Computed values

formula & symmetry & system & theory & result \\
\hline
SrSn$_{2}$Se$_{3}$ & Immm & +2.4% [010] uniaxial strain, lateral dimensions fixed & PET-OMAD-S (machine-learned potential) & strain energy 5.539 meV atom⁻¹; uniaxial tensile stress (negative in compression) 2.560 GPa \\
GeSc$_{2}$S$_{2}$Te$_{2}$ & Pmm2 & 0.5 GPa & HSE & V/N 25 Å³ per atom \\
LiTaRhTl & F-43m & - & sX-LDA & computed E$_{g}$^dir 1.430 eV; directionally averaged hole effective mass (harmonic mean) 0.447 mₑ \\
Ta2TiGe & Cmcm & - & HSE & E$_{form}$ -0.2 eV atom⁻¹ \\